compound; space group; case; theory; work function [eV]; measured
SnTe2; P-3m1; (01-12) surface; r2SCAN+rVV10; 5.29; -
LaWB4(0 1 0) surface; Pbam; -; r²SCAN; 3.37; -
LiCaO; P4/nmm; (210) surface; r²SCAN; 2.40; -
VW(1 0 1) surface; Cmmm; -; GGA-PBEsol; 4.18; -
OsTe3(0 0 1) surface; Pnnm; -; r2SCAN+rVV10; 4.85; -
Ni4BeSi(1 0 1) surface; C2/m; NSP calculation; r²SCAN; 5.10; -
LuHfB4(11-24) surface; P6/mmm; -; r²SCAN; 3.60; -
BaTaO3(1 1 0) surface; Pm-3m; -; r²SCAN; 3.17; -
Cu3Se4(10-14) surface; R-3m; -; r2SCAN+rVV10; 5.61; -
YB6; Pm-3m; (100) surface; r²SCAN; 4.51; YB6 (Pm-3m): work function 2.2 eV (apparent (Richardson) work function, thermionic emission)
PbIn8O8(1 1 0) surface; Fm-3m; -; r²SCAN; 4.59; -
Zr6Ti2Re(1 0 -1) surface; C2/m; -; r²SCAN; 3.40; -
Ta4O(1 2 -1) surface; P2/c; -; GGA-PBEsol; 4.46; -
ZrNb9(1 2 1) surface; P4/m; -; r²SCAN; 4.49; -
CsCuScTe3(1 3 0) surface; Cmcm; -; r2SCAN+rVV10; 4.62; -
tetragonal dimolybdenum boride(0 0 1) surface; I4/mcm; -; r²SCAN; 4.97; -
V2BeSi3; C2221; (110) surface; r²SCAN; 4.68; -
W3Mo; Pm-3n; (100) surface; r2SCAN+rVV10; 4.64; -
ScZrTa2N4; P-3m1; (10-12) surface; r²SCAN; 3.68; -
TaPt2; Cmcm; (010) surface; r²SCAN; 4.98; -
Fe4RuSi5; P4/mmm; (112) surface, no spin; r²SCAN; 4.81; -
TaW2B(0 6 1) surface; Cmcm; -; GGA-PBEsol; 5.04; -
MgCu2Sn(11-20) surface; P63/mmc; -; r²SCAN; 4.19; -
SrCu4Sn2(3 1 0) surface; I4/mcm; -; r²SCAN; 3.89; -
MgAl2Si2(01-12) surface; P-3m1; -; r²SCAN; 3.72; -
MnCo3(3 3 1) surface; Fm-3m; -; r²SCAN; 4.45; -
Pt2AgCd(1 1 2) surface; I4/mmm; -; r²SCAN; 4.79; -
A15 Mo3Ir(1 1 1) surface; -; -; GGA-PBEsol; 4.37; -
Ag2Sn(10-11) surface; P-3m1; -; r2SCAN+rVV10; 4.18; -
ZrNbCuSi2As2(0 0 1) surface; P4/nmm; -; r²SCAN; 5.14; -
Mg2PtH(2 1 1) surface; I4/mcm; -; r²SCAN; 3.87; -
LaInSb2(1 1 -2) surface; P21/m; -; r2SCAN+rVV10; 3.92; -